When the band of the O-H stretch of hydrogen-bonded OH bonded to Si (one mode per cell) at the reacting site after the step Zn-O-H* + Hf(NMe2)4 → Zn-O-Hf(NMe2)3* + HNMe2 (earlier: ZnMe2 binds at O-H and loses Me as CH4, then H2O replaces the grafted group's Me with OH, releasing CH4) on α-cristobalite SiO2(101) with 4.9 single silanols per nm² (1.6 nm² cell) is calculated with r²SCAN+rVV10 (remark: not checked against measurements; the product may have lower forms), the IR intensity per cell with the field normal to the surface is 820 km/mol.
When a nearest-neighbor Va_O–Va_O pair in m-HfO2 (4-fold Hf-coordinated O site (mean distance 2.20 Å) and 3-fold Hf-coordinated O site (mean distance 2.08 Å), total magnetic moment 1 μB for q = +1 and 0 μB for q = 0) is calculated with DD-r²SCAN + one-dimensional multiphonon theory with HSE06 coupling (remark: other routes probably dominate; depends on where the coupling is taken; such values missed their lab check badly, and real capture can be far faster), the electron-capture cross section of the +1 charge state at 300 K, direct multiphonon process is 6.1e-19 cm².